Computed values

compound, symmetry, case, functional, remark, result
copper(II) tantalate, #2, "(001) surface, 17.8 Å film", HSE12s, not the ground state, net magnetic moment μ 0.11 μB per atom
MgYAu2Zn2, P-3m1, -, hybrid DFT (HSE06), -, calculated electronic band gap 0.00 eV
VCsS₃, -, "slab model of the (100) surface, about 10 Å thick (on the ordered crystal's own axes), with Se for the outermost S", hybrid DFT (HSE06), -, E_vac − E_CBM 3.84 eV
wurtzite cadmium(II) oxide, -, "(101̄0) surface, 12.6 Å film", DFT (PBEsol), -, E_vac − E_CBM 5.43 eV
Ta2WAu, Ama2, -, DFT (r2SCAN), -, mean atomic volume 17.1 Å³/atom
InCaN, -, "slab model of the (100) surface, about 11 Å thick (on the ordered crystal's own axes), with Tl for the outermost In", hybrid DFT (HSE06), -, calculated electronic band gap 0.00 eV
BeK₂Rb₂As₂, #166, "(112̄0) surface, 11.4 Å film", hybrid DFT (HSE06), -, calculated electronic band gap 0.96 eV
TiCoGe2, P4/nmm, -, r²SCAN+rVV10, -, DOS near EF (about ±0.2 eV) 0.551 states/eV per atom